Computed values

| Crystal | Space group | Case | Method | Density of states within about 0.4 eV of the Fermi energy [states/eV per atom] |
|---|---|---|---|---|
| Ta5VCN5 | P3m1 | neutral C antisite on the N site (C_N) (site 1 of 5), 48 atoms per supercell | OFR2 | 0.356 |